Co3Sr2Ge (space group No. 166) by r²SCAN (remark: doubtful: it relaxed to a cell whose proportions differ from the given one's by over 8%) -> minimum optical phonon frequency ω_min at the Γ point (imaginary modes negative) 55.83 1/cm